{"formula": "Ba3CuAu2", "sg": "Pnma", "xc": "r²SCAN", "E_form [eV/atom]": -0.5}
{"formula": "NiB", "sg": "Pnma", "xc": "r²SCAN", "bare Drude plasma energy [eV]": 4.72, "smallest principal Drude plasma energy ħω_p [eV]": 4.27, "lowest-energy plasmon [eV]": 9.84, "solar-weighted absorptance of an optically thick sample [%]": 44, "visible light transmittance of a 10 nm film [%]": 27, "spectral extent of optical hyperbolicity [eV]": 0.00}
{"formula": "Ba5Cr3O12F", "sg": "P63", "xc": "r²SCAN+U", "G-modulus [GPa]": 26.7, "Young's modulus E [GPa]": 70.3, "Poisson's ratio": 0.32, "mass per unit volume [g/cc]": 4.75, "hydrostatic bulk modulus [GPa]": 64.1, "universal anisotropy": 0.05}
{"formula": "ZrTaV2Ge2", "sg": "P4mm", "xc": "r²SCAN", "V–Ge nearest-neighbor distance [angstrom]": 2.57, "Ta–Ge nearest-neighbor distance [angstrom]": 2.69, "Zr–Ge nearest-neighbor distance [angstrom]": 2.71}
{"formula": "Cu2Au2Zn7", "sg": "C2/m", "xc": "r²SCAN", "mean net atomic charge of Cu from Bader analysis [e]": -0.19, "mean net atomic charge of Au from Bader analysis [e]": -0.77, "mean net atomic charge of Zn from Bader analysis [e]": 0.28}
{"formula": "ZrCu2Zn3", "sg": "P63/mmc", "xc": "r²SCAN", "E_form [eV/atom]": -0.2}
{"formula": "CdFeTeO6", "sg": "P42nm", "xc": "HSE06", "calculated smallest valence-to-conduction band separation at the same k-point [eV]": 0.59}
{"formula": "C18H15Br2NO2", "sg": "Pc", "xc": "r²SCAN+rVV10", "hole eff. mass (b direction) [mₑ]": 14, "hole effective mass along the a axis [mₑ]": 21}
{"formula": "Sc4Pd5Au", "sg": "C2/m", "xc": "r²SCAN", "bulk modulus K [GPa]": 125}
{"formula": "Y2ScAg3", "sg": "P4/mmm", "xc": "r²SCAN", "bare Drude plasma energy [eV]": 4.80, "smallest principal Drude plasma energy ħω_p [eV]": 4.39, "lowest-energy plasmon [eV]": 11.34, "plasmonic FOM (−Re ε/Im ε) at 633 nm": 0.51, "solar-weighted absorptance of an optically thick sample [%]": 39, "visible light transmittance of a 10 nm film [%]": 52}
{"formula": "Co2NiSi", "sg": "I-4m2", "xc": "r²SCAN", "net magnetization [Bohr magnetons per atom]": 0.7}
{"formula": "MnZrS4", "sg": "P2/m", "xc": "r²SCAN+rVV10", "electron effective mass perpendicular to the bc plane [mₑ]": 0.70, "me*[010] [mₑ]": 0.89, "conduction-band effective mass along c [mₑ]": 8.3}
{"formula": "ordered ScTe0.5Se0.5", "sg": "P-6m2", "xc": "r²SCAN", "bulk modulus K [GPa]": 75}
{"formula": "BaZn2GaAl", "sg": "I-4m2", "xc": "r²SCAN", "EFG Vzz (Ba) [×10²¹ V/m²]": 3.09, "(Vxx − Vyy)/Vzz at the Ba site": 0.00, "size of the Ba NMR quadrupolar coupling CQ [MHz]": 17.6, "highest-frequency Ba NQR line [MHz]": 8.82, "EFG Vzz (Zn) [×10²¹ V/m²]": 0.58, "(Vxx − Vyy)/Vzz at the Zn site": 0.59}
{"formula": "Ba2IrPdAl4", "sg": "Amm2", "xc": "r²SCAN", "Drude plasma frequency [eV]": 3.46, "root-mean-square Fermi velocity [×10⁵ m/s]": 4.38, "resistivity–mean free path product (ρλ) [×10⁻¹⁶ Ω m²]": 19.8, "minimum plasma energy ħω_p [eV]": 2.49, "ωp,max [eV]": 4.09, "ρλ product along the best axis [×10⁻¹⁶ Ω m²]": 14.7}
{"formula": "U4FeGa12", "sg": "Im-3m", "xc": "r²SCAN", "net magnetization [Bohr magnetons per atom]": 0.0}
{"formula": "Ba2Au5Si2", "sg": "P4/mmm", "xc": "r²SCAN", "E_form [eV/atom]": -0.6}
{"formula": "C28H28CuN2O8", "sg": "P-1", "xc": "r²SCAN+rVV10", "number of electrons in occupied 2p states per C atom": 2.7, "band center ε_2p − E_VBM of occupied C states [eV]": -5.42, "number of electrons in occupied 2p states per O atom": 4.7, "band center ε_2p − E_VBM of occupied O states [eV]": -4.44}
{"formula": "NaGa(CO3)2", "sg": "R-3", "xc": "r²SCAN+SOC", "magnitude of the valence-band spin splitting [meV]": 0.00, "k-linear spin-splitting coefficient of the valence band [eV Å]": 0.00, "CB spin splitting [meV]": 0.00, "k-linear conduction-band spin-splitting coefficient [eV Å]": 0.00}
{"formula": "NiGa2GeO6", "sg": "C2/c", "xc": "r²SCAN+U", "Pugh's ratio B/G": 2.33, "longitudinal sound velocity vL [km s⁻¹]": 7.16, "transverse sound velocity [km s⁻¹]": 3.74, "average speed of sound [km s⁻¹]": 4.18, "characteristic Debye temperature Θ [K]": 571, "amorphous limit of the lattice thermal conductivity [W/m·K]": 1.7}
{"formula": "ordered Sn0.5Ge0.5Se", "sg": "P21/m", "xc": "r²SCAN+rVV10", "calculated slope of the minimum direct gap vs. ln(V/V0) [eV]": 3.72, "hydrostatic bulk modulus [GPa]": 26.9}
{"formula": "CePS", "sg": "Pnma", "xc": "r²SCAN", "product of resistivity and electron mean free path along the least favourable axis [×10⁻¹⁶ Ω m²]": 650, "charge-current spin polarization Pj [%]": 14}
{"formula": "Mn2CuAl3", "sg": "Cmmm", "xc": "r²SCAN", "average Bader volume of Mn [Å3]": 15.5, "average Bader volume of Cu [Å3]": 16.8, "average Bader volume of Al [Å3]": 11.1}
{"formula": "La8CoRuPt2", "sg": "P2/m", "xc": "r²SCAN", "La–Co nearest-neighbor distance [angstrom]": 2.75, "La–Ru nearest-neighbor distance [angstrom]": 2.82, "La–Pt nearest-neighbor distance [angstrom]": 2.88}